Calculated properties

At the HSE06 hybrid DFT level, Ba2CaNbSe6 (C2/m) (remark: doubtful: it includes the strain energy of another functional's geometry) shows a ΔHf of -1.50 eV atom⁻¹.

According to PET-MAD-S 1.6 (machine-learned potential), Nb2MoCu (P4/mmm) has a ΔHf of 0.00 eV atom⁻¹.

At the vdW-DF level, In4GaScP6 (Pmm2) (remark: doubtful: it includes the strain energy of another functional's geometry) shows a ΔHf of -0.37 eV atom⁻¹.

At the SevenNet-l3i5 (machine-learned potential) level, Nb2Ti3Cu4 (P-3m1) shows a ΔHf of -0.01 eV atom⁻¹.

According to DFT (PBEsol), NbTi4N5 (I4/mmm) has a ΔHf of -1.77 eV atom⁻¹.

According to PET-OMat-S (machine-learned potential), TiCr2TaC2 (P63/mmc) has a ΔHf of -0.29 eV atom⁻¹.

At the MS-B86bl level, MnPd6In (P4/mmm) shows a ΔHf of -0.40 eV atom⁻¹.

At the HSE06 hybrid DFT level, MgLaNi2Al2 (P-3m1) (remark: doubtful: it includes the strain energy of another functional's geometry) shows a ΔHf of -0.46 eV atom⁻¹.

According to BEEF-vdW, Sn2S2SeTe (P2_1/m) (remark: doubtful: it includes the strain energy of another functional's geometry) has a ΔHf of -0.28 eV atom⁻¹.

According to DFT-LDA, Cu2SnSiP4 (Ama2) (remark: doubtful: it includes the strain energy of another functional's geometry) has a ΔHf of 0.00 eV atom⁻¹.

According to RPA@r2SCAN, Bi2S2Te (R3m) (remark: doubtful: it includes the strain energy of another functional's geometry) has a ΔHf of -0.40 eV atom⁻¹.

According to r2SCAN+rVV10, Zn2CrS4 (I-42m) has a ΔHf of -0.70 eV atom⁻¹.